* gaseous HfCl3(OCH2CF3)⁻, doublet, anion of: trichloro(2,2,2-trifluoroethoxo)hafnium: ωB97X-D3(BJ) largest ∠Cl–Hf–O 149 °